Simulation summary

compound  symmetry  case  theory  remark  result
TiSiO4  Cmmm  -1.5% biaxial strain in the (010) plane  PET-OMat-S (machine-learned potential)  -  lowest ω_opt(Γ) (< 0 if imaginary) 146.4 cm⁻¹
Al3InP4  Amm2  +0.75% uniaxial strain along [100]  DFT (PBE)  -  cell length a 3.999 Å; lattice constant b 7.942 Å; c 11.18 Å; ρ 2.988 g cm⁻³; average distance from each atom to its closest neighbor 2.403 Å; distance from phosphorus to the closest atom in its first coordination shell 2.362 Å
TiRuNiAl  P4mm  -  LAK  doubtful  average Fermi velocity 4.304 10⁵ m/s
Cd4SnS3Te2  I4mm  at 1.5 GPa  LAK  -  DOS near E_F (about ±0.2 eV) 0.136 states/eV per atom
LaPd2Ge2  I4/mmm  -  DFT (PBEsol)  -  DOS near E_F (about ±0.2 eV) 0.567 states/eV per atom
SnGeSi2O8  Imm2  -  HSE06@PBE  -  computed lowest direct bandgap 4.474 eV
WO2  P4_2/mnm  on the lattice of SnO2  r2SCAN meta-GGA  -  DOS near E_F (about ±0.2 eV) 0.816 states/eV per atom
Mo2SSe3  P-3m1  P-3m1 order with 5% unlike pairs  DFT-LDA  doubtful: it includes the strain energy of another functional's geometry  total energy with respect to the P3m1-ordered phase 1.844 meV/atom